Computed values

Within rev-vdW-DF2, the reaction MoO2Br2(g) + H2(g) → Mo(s) + O2(g) + 2 HBr(g) (remark: this method missed its lab check, putting depositions too far uphill) is found to have a reaction energy (electronic) of 5.48 eV, a Gibbs free energy change at 200 °C for gaseous reactants and products each at 1 bar of 4.79 eV, a Gibbs free energy change at 300 °C for gaseous reactants and products each at 1 bar of 4.66 eV and a Gibbs free energy change at 400 °C for gaseous reactants and products each at 1 bar of 4.53 eV.